| Formula | Case | Functional | Remark | Result |
|---|---|---|---|---|
| the gas-phase dissociation WHCl⁻ → WCl⁻ + H | - | ωB97M-V//ωB97X-D3(BJ) | not checked against measurements | 0 K dissociation energy 2.71 eV |
| polar orthorhombic (Pca21) HfO2 with Ca on 3.12% of the cation sites and compensating vacancies on 1.56% of the O sites | (001) film at -2% biaxial strain, one quasi-random Hf31CaO63 cell, lowest unconstrained path found for polarization reversal in 32 formula units | DFT (PBEsol) | not checked against measurements | activation barrier for ferroelectric switching 28.6 meV per formula unit |
| Ru(dmpd)2 adsorbed on Ru(0001) precovered with 5.0 H per nm² | 1.59 nm² cell, dmpd: 2,4-dimethylpentadienyl | r2SCAN+rVV10//rev-vdW-DF2 | the same calculation in rev-vdW-DF2 missed its lab check on clean surfaces; the search may have missed a lower arrangement of the layer | adsorption energy E_ads (negative = bound) -1.22 eV; change in adsorbate binding energy from the clean surface (positive = weakened, negative = strengthened) 0.31 eV |
| V_O with added F near the a-SiO2/a-InGaZnO4 interface (model 2) | 1.7 Å into the a-SiO2 from interface 1 | HSE06 hybrid DFT | one site in one model | total spin magnetisation in charge state -1 0.00 Bohr magnetons; F–Si bond length, the shortest bond of the F atom, in charge state -1 1.566 Å; net atomic charge on the F atom from IAO population analysis, charge state -1 -0.53 e |